First-principles data

When monoclinic zirconium oxide (Zr₉O₁₀) [C2, no. 5] (compare: mixture) is calculated with RPBE, the volume V from the Hammer–Hansen–Nørskov functional (RPBE) is 12.92 A^3/atom and the ΔEf (RPBE) is -2.536 eV/atom.